First-principles data

Within PBEsol on HSE06 geometries, cadmium substituting for magnesium in B1 MgO (charge +1, spin 1/2, about D2h symmetry, nucleus: Mg with 6 O at 2.05 to 2.12 Å, 2.12 Å from the atom with the most spin, mean of 2 alike) is found to have a C_Q(²⁵Mg) of 1.17 MHz and a Voronoi spin population of the atom of 0.005 electrons.